First-principles data

| crystal | space group | functional | V/N [Å3/atom] |
|---|---|---|---|
| La-Mg-Cu compound LaMg₄Cu₂ | No. 65 | DFT-r2SCAN | 22 |